| Formula | Space group | Method | a-axis length [angstrom] | c-axis lattice parameter [angstrom] | Volumetric mass density [g/cm³] | avg. NN distance rNN [angstrom] | Shortest Zn–X distance (X in the first shell) [angstrom] | Maximum first-shell bond length around zinc [angstrom] |
|---|---|---|---|---|---|---|---|---|
| Cd5Zn2S6Se | R3m | DFT (r2SCAN) | 4.080 | 70.45 | 4.729 | 2.461 | 2.324 | 2.483 |